Relaxed structures from a DFT study of the aqueous equilibrium [In(C3H2O4)2(H2O)2]⁻ + C3H2O4²⁻ ⇌ [In(C3H2O4)3]³⁻ + 2 H2O; ligand, in any protonation state: malonate

They can include metastable forms and fragments. Learned potentials proposed many of the starting structures.

A dissolved species (9 C, 6 H, 1 In and 12 O atoms, charge -3, singlet), relaxed in B3LYP-D4 in a continuum of water:
28
pbc="F F F"
In -0.095 0.023 0.342
O 1.108 0.383 2.114
C 1.264 -0.417 3.112
O 1.874 -0.088 4.141
C 0.709 -1.838 2.998
C -0.777 -1.951 2.654
O -1.208 -1.359 1.593
O -1.515 -2.633 3.382
H 1.262 -2.331 2.181
H 0.907 -2.379 3.928
O -1.333 1.714 0.919
C -2.112 2.378 0.135
O -2.872 3.268 0.548
C -2.063 2.075 -1.364
C -2.314 0.618 -1.755
O -1.584 -0.295 -1.212
O -3.185 0.36 -2.6
H -1.045 2.325 -1.707
H -2.777 2.719 -1.887
O 1.143 -1.584 -0.444
C 1.819 -1.543 -1.541
O 2.598 -2.449 -1.878
C 1.62 -0.347 -2.473
C 1.871 1.028 -1.85
O 1.234 1.337 -0.775
O 2.654 1.811 -2.41
H 2.254 -0.465 -3.357
H 0.564 -0.362 -2.793

A dissolved species (9 C, 8 H, 1 In and 13 O atoms, charge -3, singlet), relaxed in B3LYP-D4 in a continuum of water:
31
pbc="F F F"
In -0.378 -0.25 -0.074
O -0.014 1.207 -1.629
C -0.876 1.663 -2.474
O -0.553 2.402 -3.416
C -2.35 1.309 -2.276
C -2.676 -0.183 -2.187
O -2.058 -0.893 -1.309
O -3.545 -0.655 -2.938
H -2.94 1.761 -3.08
H -2.659 1.759 -1.317
O 1.343 0.417 1.049
C 2.573 0.726 0.82
O 3.288 1.261 1.684
C 3.187 0.385 -0.537
C 3.92 -0.966 -0.445
O 3.205 -2.019 -0.51
O 5.16 -0.966 -0.29
H 2.409 0.328 -1.308
H 3.91 1.168 -0.797
O -0.921 -1.748 1.397
C -1.359 -1.535 2.591
O -1.786 -2.449 3.314
C -1.306 -0.111 3.146
C -1.99 0.969 2.306
O -2.828 1.71 2.845
O -1.647 1.097 1.071
H -0.24 0.166 3.206
H -1.727 -0.102 4.156
O 0.753 -1.831 -1.133
H 1.747 -1.909 -0.86
H 0.36 -2.709 -1.008

A dissolved species (9 C, 10 H, 1 In and 14 O atoms, charge -3, singlet), relaxed in B3LYP-D4 in a continuum of water:
34
pbc="F F F"
In -0.021 -0.181 0.576
O 0.253 0.773 2.497
C -0.556 0.707 3.5
O -0.292 1.209 4.602
C -1.901 0.01 3.297
C -1.822 -1.425 2.773
O -1.166 -1.642 1.683
O -2.406 -2.329 3.388
H -2.456 0.596 2.543
H -2.466 0.024 4.234
O -1.639 1.127 -0.085
C -1.889 1.431 -1.312
O -1.753 0.645 -2.275
C -2.303 2.861 -1.571
C -1.084 3.771 -1.847
O 0.081 3.284 -1.744
O -1.336 4.958 -2.164
H -2.967 2.916 -2.446
H -2.837 3.274 -0.703
O 3.027 -4.46 -2.257
C 2.541 -3.389 -1.822
O 1.481 -2.849 -2.259
C 3.314 -2.7 -0.674
C 2.705 -1.367 -0.308
O 1.79 -1.392 0.599
O 3.061 -0.338 -0.922
H 3.305 -3.382 0.189
H 4.355 -2.569 -1.003
O 1.249 1.443 -0.239
O -0.475 -1.404 -1.218
H 0.301 -1.871 -1.646
H 0.804 2.072 -0.878
H 2.016 0.971 -0.662
H -0.915 -0.772 -1.847

A dissolved species (9 C, 6 H, 1 In and 12 O atoms, charge -3, singlet), relaxed in B3LYP-D4 in a continuum of water:
28
pbc="F F F"
In 0.163 0.297 -0.149
O 2.236 0.648 -0.692
C 3.023 1.533 -0.184
O 4.16 1.75 -0.633
C 2.545 2.314 1.041
C 1.209 3.044 0.887
O 0.178 2.363 0.524
O 1.151 4.256 1.146
H 2.415 1.581 1.856
H 3.317 3.031 1.339
O 0.304 -1.649 -1.114
C -0.452 -2.074 -2.065
O -0.306 -3.192 -2.586
C -1.594 -1.175 -2.543
C -1.198 0.248 -2.941
O -0.579 0.977 -2.076
O -1.506 0.668 -4.068
H -2.299 -1.086 -1.699
H -2.109 -1.657 -3.379
O -1.871 0.12 0.61
C -2.286 -0.764 1.449
O -3.45 -0.782 1.879
C -1.309 -1.85 1.902
C 0.016 -1.351 2.482
O 0.744 -0.569 1.761
O 0.363 -1.731 3.612
H -1.802 -2.501 2.631
H -1.061 -2.447 1.008

A dissolved species with 12 outer waters (9 C, 30 H, 1 In and 24 O atoms, charge -3, singlet), relaxed in B3LYP-D4 in a continuum of water:
64
pbc="F F F"
In -0.208 -0.373 0.329
O 1.642 0.349 -0.54
C 2.38 1.286 -0.077
O 3.386 1.699 -0.692
C 2.043 1.895 1.28
C 0.615 2.413 1.41
O -0.359 1.608 1.197
O 0.431 3.603 1.738
H 2.166 1.091 2.025
H 2.749 2.698 1.509
O -0.012 -2.197 -0.846
C -0.864 -2.634 -1.694
O -0.659 -3.66 -2.376
C -2.189 -1.895 -1.856
C -2.052 -0.412 -2.183
O -1.394 0.33 -1.36
O -2.585 0.048 -3.206
H -2.71 -1.963 -0.886
H -2.798 -2.388 -2.617
O -1.998 -0.948 1.413
C -2.114 -1.953 2.202
O -3.179 -2.221 2.787
C -0.918 -2.883 2.402
C 0.4 -2.202 2.754
O 0.856 -1.286 1.987
O 1.021 -2.576 3.772
H -1.164 -3.631 3.161
H -0.76 -3.4 1.439
O -5.333 -0.653 2.082
H -6.09 -1.064 2.525
H -4.558 -1.21 2.339
O 0.151 -4.531 5.504
H 0.452 -3.833 4.875
H 0.864 -4.595 6.157
O -3.419 -1.619 -5.219
H -3.109 -1.196 -6.035
H -3.132 -1.01 -4.494
O 3.942 0.538 -3.134
H 3.74 0.947 -2.258
H 4.759 0.972 -3.422
O -0.004 6.843 -0.699
H -0.356 7.623 -0.245
H -0.618 6.102 -0.452
O -2.057 -4.052 -4.784
H -2.525 -3.201 -4.939
H -1.59 -3.923 -3.93
O 1.594 -5.123 -1.747
H 1.463 -5.968 -2.202
H 0.792 -4.592 -1.973
O -0.87 2.936 -2.029
H -1.095 1.997 -1.82
H -1.311 3.116 -2.873
O 5.144 3.618 0.222
H 4.502 2.932 -0.077
H 6.012 3.206 0.103
O -1.509 4.677 0.01
H -0.941 4.324 0.729
H -1.348 4.05 -0.736
O 3.311 -1.11 4.288
H 2.503 -1.647 4.104
H 3.718 -1.532 5.058
O 2.128 5.601 0.693
H 1.445 6.107 0.201
H 1.619 4.871 1.105
